{"formula": "MgZn7Se8", "sg": "F-43m", "case": "Sb on Zn's site, an ordered alloy, on the 4b site with 4 Se neighbours at a mean 2.47 Å", "xc": "G₀W₀@r2SCAN + r2SCAN relaxation energies", "remark": "a charge may not be stable; the host's gap may be too narrow; not converged with the cell's size; not checked against measurements", "acceptor ionization energy (0/-) [eV]": 2.60}
{"formula": "Ni(CH3C(O)CHC(CH2)O)(acac) adsorbed on Ni/Si-terminated NiSi(010) (axes b < a < c)", "case": "acac: acetylacetonate", "xc": "r2SCAN+rVV10//rev-vdW-DF2", "remark": "the same calculation in rev-vdW-DF2 missed its lab check", "reaction energy to form it from solid nickel and gaseous CH4, H2O and H2 [eV]": 8.18}
{"formula": "amorphous In-Ga-Zn-O (In:Ga:Zn = 3:2:1)", "case": "O atom (bonded to 4 In; 3.89 Å from the defect) at interstitial H (charge -1; as H on metal; nearest metals In at 1.8 Å, In at 1.9 Å, In at 2.7 Å, In at 3.0 Å and Zn at 3.2 Å)", "xc": "r2SCAN meta-GGA", "remark": "not checked against measurements; a learned potential made the glass; usually not the lowest form at this charge; without the cell's charged background, about 0.2 eV higher per unit of positive charge; with the core hole its sign may differ", "initial-state O 1s core-level shift (CLS) from the mean O binding energy in the defect-free film [eV]": -0.21, "O 1s binding energy shift in the initial-state approximation, relative to the same atom without the defect [eV]": -0.36}
{"formula": "MoBr4* → MoBr3* + Br* on Mo(110) precovered with 10.7 NH/nm²", "case": "1.12 nm² cell", "xc": "optB88-vdW//rev-vdW-DF2", "remark": "the same calculation in rev-vdW-DF2 missed its lab check on clean surfaces' barriers; an adsorbed state may be short-lived", "forward barrier E_a,fwd, referenced to the adsorbed reactant [eV]": 0.00}
{"formula": "α-cristobalite SiO2(101) with 4.9 single silanols per nm²", "case": "band of the bend of OH bonded to Mo (one mode per cell) at the reacting site before the step O-MoCl3(OH)* + H2O → O-MoCl2(OH)2* + HCl (earlier: MoCl5 binds at O-H and loses Cl as HCl, then H2O replaces the grafted group's Cl with OH, releasing HCl), 1.6 nm² cell", "xc": "rev-vdW-DF2", "remark": "such values missed their lab check in r2SCAN+rVV10", "harmonic vibrational frequency [cm⁻¹]": 1109}
{"formula": "reaction Hf(NH2)(Cp)* + H* → Hf(NH2)* + CpH* on Hf/N-terminated HfN(100)", "xc": "harmonic transition-state theory on rev-vdW-DF2", "remark": "this method missed its lab check on barriers; close to its periodic image, so may depend on the cell's size; only an estimate, as no saddle converged", "log10 of the backward rate constant in site⁻¹ s⁻¹ at 300 °C and unit coverages": 11.7}
{"formula": "Ag segregated to the coincidence interface between Mo(110) and TiN(001)", "case": "most stable interstitial site, one solute atom per 0.84 nm², matched at 12:10 surface cells, rotated by 26.2°, TiN strained by -1.9% and -4.1%", "xc": "r2SCAN meta-GGA", "remark": "not checked against measurements; an idealized interface, with no sites tried inside the TiN", "segregation energy relative to a substitutional site in bulk Mo (negative = favorable segregation) [eV]": -0.27}
{"formula": "the reaction SiH2I2* → SiHI2* + H* on Si-terminated C54-TiSi2(111) precovered with 10.3 CH3 per nm²", "case": "1.36 nm² cell", "xc": "harmonic transition-state theory on optB88-vdW//rev-vdW-DF2", "remark": "the same calculation in rev-vdW-DF2 missed its lab check on clean surfaces' barriers; the layer has a lower arrangement that the search missed; the surface itself rearranges; counts from the reactant's rearranged layer; may include a further rebuilding of the surface; the barrier may be too low, as DFT didn't follow the whole path", "log10 of the probability of reaction per impinging gas molecule at 300 °C, provided the layer does not block it": -12.3}
{"formula": "Ta(CH3)2(NH)Cl2(a) + H(a) → Ta(CH3)(NH)Cl2(a) + CH4(a) on an ε-TaN(10-11) slab terminated by N atoms", "xc": "r2SCAN+rVV10//rev-vdW-DF2", "remark": "this method puts whole depositions too far uphill", "ΔE_rxn (species adsorbed separately) [eV]": -0.31}
{"formula": "zircon-type hafnium silicate", "case": "Ge_Hf defect, net spin 1 μB at charge -1 and 0 μB at charge -2", "xc": "DD-r2SCAN", "remark": "one charge is never the lowest (negative U); such values missed their lab check", "vertical emission energy for radiative electron capture at charge state -1 [eV]": 2.16, "vertical defect-to-conduction-band transition energy, initial charge -2 [eV]": 5.33, "vertical emission energy for radiative capture of a hole by the defect in charge state -2 [eV]": 3.25, "vertical valence-band-to-defect transition energy, initial charge -1 [eV]": 6.42}
{"formula": "reaction Al(iPr-amd)Cl* → AlCl* + iPr-amd* on Al-terminated Ni2Al3(10-11)", "case": "iPr-amd: N,N'-diisopropylacetamidinate", "xc": "r2SCAN+rVV10//rev-vdW-DF2", "remark": "the same calculation in rev-vdW-DF2 missed its lab check", "forward barrier E_a,fwd, referenced to the adsorbed reactant [eV]": 1.32}
{"formula": "polar orthorhombic hafnium oxide", "sg": "Pca2_1", "case": "nearest-neighbor C_O–Sc_Hf pair, charge 0, spin 1/2, on the O site with 3 Hf at a mean 2.10 Å, about C1 symmetry, nucleus: Hf with 6 O at 2.08 to 2.31 Å and 1 C at 2.35 Å, 2.35 Å from the atom with the most spin", "xc": "HSE06 hybrid DFT", "remark": "this charge is never the stable one; the electron may be partly the host's own; the isotropic part lacks core polarization", "¹⁷⁷Hf principal hyperfine coupling constant (smallest in magnitude) [MHz]": 90.2, "¹⁷⁷Hf A-tensor eigenvalue of intermediate magnitude [MHz]": 91.6, "largest-magnitude principal value of the ¹⁷⁷Hf hyperfine tensor [MHz]": 113}
{"formula": "gaseous Co(acac)(C2H4)", "case": "name: (acetylacetonato)(ethylene)cobalt", "xc": "ωB97M-V//ωB97X-D3(BJ)", "multiplicity of the electronic ground state": 3}
{"formula": "β-Ga2O3", "sg": "C2/m", "case": "Fe on Ga's site next to interstitial H, on the Ga site with 6 O neighbours at a mean 2.00 Å, net spin 4 μB at charge +2 and 5 μB at charge +1", "xc": "DD-r2SCAN + one-dimensional multiphonon theory with HSE06 coupling", "remark": "the pair isn't bound at some charges; the host also self-traps holes; from an extrapolated curve; the repulsion is overstated; such values missed their lab check badly, and real capture can be far faster", "hole-capture cross section of the +1 charge state at 300 K, direct multiphonon process [cm²]": 1.7e-20}
{"formula": "Mn-doped β-Ga2O3 (C2/m, 8.33% of Ga sites substituted, 3.2×10²¹ cm⁻³)", "case": "periodic array of neutral dopants, site beside 6 O, at the undoped r2SCAN lattice, site symmetry m, no spin-orbit coupling", "xc": "r2SCAN meta-GGA", "remark": "not checked against measurements; another form is close in energy, and other methods may prefer it", "calculated mean energy of the lowest majority-channel dopant-induced gap band relative to the valence-band maximum [eV]": 1.78, "calculated onset of the lowest majority-spin impurity band in the gap relative to E_VBM [eV]": 1.60, "calculated E_IB,top − E_VBM for the lowest majority-spin in-gap impurity band [eV]": 1.98, "degree of filling of the lowest majority-spin impurity band in the forbidden gap [%]": 100, "Mn-projected weight of the lowest spin-majority gap impurity band [%]": 60, "Mn-neighbor fraction of the lowest majority-spin IB in the gap [%]": 33}
{"formula": "reaction RhH(PF3)4(g) + Al(N(CH3)2)3(g) → RhAl(s) + HN(CH3)2(g) + 4 PF3(g) + 2 CH3NCH2(g) + H2(g)", "xc": "CCSD(T) with measured sublimation enthalpies and rev-vdW-DF2's formation energy of the solid", "ΔH(298 K) of reaction [eV]": 2.83}
{"formula": "HfZrO4", "sg": "Pc", "case": "Mg on Hf's site next to Ti on Hf's site, polar orthorhombic phase, Hf and Zr in alternate (001) planes, charge -1, spin 1/2, about C1 symmetry, nucleus: Zr with 7 O at 2.03 to 2.29 Å, 2.29 Å from the atom with the most spin", "xc": "DD-PBE0 on HSE06 geometries", "remark": "this charge is never the stable one; the isotropic part is numerically unsure by about 3 MHz; the isotropic part lacks core polarization", "⁹¹Zr isotropic hyperfine coupling constant [MHz]": 8.95}
{"formula": "hexagonal vanadium disilicide", "sg": "P6_222", "case": "free-standing [0001] NW (diameter 0.61 nm), 15 atoms per repeat, as V5Si10, 300 K, current along the wire, by projection on atomic spheres", "xc": "r2SCAN meta-GGA", "remark": "partly reconstructed from the ideal cut; magnetic here, unlike the bulk, perhaps spuriously; functionals differ widely on its moments; its moments gain little, and may vanish with more k-points", "ballistic conductance fraction at undercoordinated sites [%]": 89.0}
{"formula": "dimerized Si0.5Ge0.5(100) (2×1) with one Cl at each end of every dimer, after O adsorption at an areal density of 13.1 atoms per nm²", "case": "removal of one surface atom as GeCl2(g), 1.23 nm² cell", "xc": "r2SCAN+rVV10", "remark": "not checked against measurements; a rebuilt layer, which a real surface needn't reach; an upper bound; one random arrangement of the alloy", "lowest removal energy found among the sites, with any ligands supplied by the surface [eV]": 2.17}
{"formula": "β-Si3N4(10-10) with NH2 and NH coverages of 4.5 and 4.5 nm⁻²", "case": "etch step (*N)3Si(NH2) + HF(g) + NH3(g) → (*N)2SiF(NH2) + *NH + NH3(g) (HF breaking the Si-N back bond, with NH3 as the proton's relay), 1.32 nm² cell", "xc": "r2SCAN+rVV10", "change in zero-point energy on co-adsorption of the two molecules before they react [eV]": 0.15, "zero-point energy correction to the reaction energy from separated reactants to separated products [eV]": 0.11}
{"formula": "a CuInP2S6-type monolayer of CuAlP2S6", "case": "uniform polarization reversal at fixed lattice", "xc": "DFT (PBEsol)", "remark": "not checked against measurements", "polarization switching barrier [meV per 10-atom cell]": 135.27}
{"formula": "clean AlSb(110)", "case": "reaction SiH4(g) → SiH3* + H* (dissociative adsorption; SiH3 goes to the Sb atom and H to the Al atom) at two bonded surface atoms (bare Al and bare Sb), 1.61 nm² cell", "xc": "r2SCAN+rVV10", "remark": "not checked against measurements", "energy of adsorption before reaction, with negative values for bound states [eV]": -0.39, "product energy referenced to the separated reactants [eV]": -0.60}
{"formula": "anatase TiO2 with 4 Mg for Ti and 8 Sb for Ti in 12 formula units", "case": "lowest arrangement found, stress-free, space group Cm", "xc": "r2SCAN+rVV10", "remark": "not checked against measurements", "effective coordination number of Mg": 5.9, "greatest distance of any Mg atom from its ideal site [Å]": 0.11, "greatest distance of any O atom from its ideal site [Å]": 0.14}
{"formula": "a 4-atom Bi cluster on bare β-Mo2N(001)", "case": "lowest form found, unreacted with the surface", "xc": "r2SCAN+rVV10", "remark": "this method missed its lab check; the slab's magnetism may be an artefact", "island binding energy per atom with respect to well-separated adatoms (> 0 if bound) [eV]": -0.44, "ΔE for detaching one adatom to infinite separation on the surface [eV]": -0.32, "E_b/n relative to isolated gas-phase atoms (positive = bound) [eV]": 3.75, "reaction energy for dissociation into adsorbed fragments of 2 and 2 atoms [eV]": 1.04}
{"formula": "clean (110) surface of GaAs", "case": "surface As atom (bonded to 3 Ga, and to F of the adsorbate; 0.4 Å below the adsorbate-free surface's top heavy atom) beside reacted XeF2 (split into Xe (with no bond to the surface), F (on Ga) and F (on As)), coverage 0.74 per nm²", "xc": "r2SCAN on r2SCAN+rVV10 geometries", "remark": "other products may be lower", "ground-state Bader charge of As [e]": 0.13, "final-state Bader charge of As, including the core-hole charge [e]": 0.08}
{"formula": "amorphous In-Ga-Zn oxide (In:Ga:Zn = 1:3:2)", "case": "O atom (bonded to 2 In and 2 Ga at 1.86 to 2.35 Å), defect-free, quenched sample 6", "xc": "LAK on r2SCAN geometries", "remark": "such values missed their lab check; a learned potential made the glass", "nuclear quadrupole coupling constant C_Q of ¹⁷O [MHz]": -3.20}
{"formula": "cubic SrTiO3 (Pm-3m) with H at 1.23% of the O positions and a dopant density of 6.2 × 10²⁰ /cm³", "case": "periodic array of neutral dopants, at the undoped r2SCAN lattice, no spin-orbit coupling", "xc": "TASK on r2SCAN geometries", "remark": "the same calculation in HSE06 missed its lab check", "calculated bandgap shift upon doping, measured between the host-like band edges [eV]": 0.101}
{"formula": "orthorhombic Hf0.5Zr0.5O2(100) on amorphous SiO2", "case": "Hf atom (bonded to 6 O at 2.03 to 2.22 Å; 2.1 Å from the defect's centre; 6.4 Å into the orthorhombic Hf0.5Zr0.5O2 from the interface) at an O vacancy (charge 0; 5.9 Å into the orthorhombic Hf0.5Zr0.5O2 from the interface) in a stack", "xc": "HSE06 ΔSCF", "remark": "atoms' shifts narrowly missed their lab check; one small model of the interface; the alloy is an ordered stand-in; the frozen core made Hf's shifts 21% too large in test molecules", "XPS binding-energy shift of Hf 4f from the same atom's defect-free value [eV]": -0.67}
{"formula": "rhodium cluster (n = 5) on a bare monoclinic-phase WO3(001) substrate", "case": "lowest flat-lying form", "xc": "r2SCAN+rVV10", "remark": "may include a change of the surface itself; the flat form isn't level", "r_min(Rh-Rh) within the cluster [Å]": 2.32, "d_min to surface O [Å]": 2.09, "Q_Bader of the cluster [e]": 1.63, "m_s of the cluster (Hirshfeld, net) [μB]": 4.7, "adhesion energy of the cluster to the support, without cluster relaxation energy (positive = attractive) [eV]": 5.98}
{"formula": "zinc-blende InP", "sg": "F-43m", "case": "Tc on In's site, net spin 2 μB at charge +2 and 1 μB at charge +1", "xc": "HSE06 + one-dimensional multiphonon theory", "remark": "other routes probably dominate; such values missed their lab check badly, and real capture can be far faster", "hole-capture cross section of the +1 charge state at 300 K, direct multiphonon process [cm²]": 5.6e-20, "hole-capture cross section of the +1 charge state at 150 K, direct multiphonon process [cm²]": 3e-20, "hole-capture cross section of the +1 charge state at 450 K, direct multiphonon process [cm²]": 6.9e-20, "C_p (300 K, direct multiphonon capture, defect charge q = +1 before capture) [cm³/s]": 7.9e-13, "activation energy of the hole capture cross section near 300 K for charge state +1 [eV]": 0.02}
{"formula": "cubic cobalt", "sg": "Fm-3m", "case": "He_i defect, ferromagnetic, under 1 bar of He, if no compound forms", "xc": "PBEsol on rescaled RPBE geometries", "remark": "not checked against measurements", "log10 of the helium solubility (atoms per host atom) at 100 °C": -67.1, "log10 of the helium solubility (atoms per host atom) at 400 °C": -39.8, "log10 of the helium solubility (atoms per host atom) at 800 °C": -27.1}
{"formula": "4H-SiC", "sg": "P63mc", "case": "interstitial Ir, 4H polytype, charge +2, spin 1/2, about Cs symmetry, nucleus: C with 4 Si at 1.87 to 1.98 Å and 1 Ir at 2.36 Å, 2.36 Å from the atom with the most spin", "xc": "r2SCAN on HSE06 geometries", "remark": "this charge is never the stable one; sensitive to the k-mesh", "net unpaired spin inside the atomic Voronoi polyhedron [electrons]": 0.113}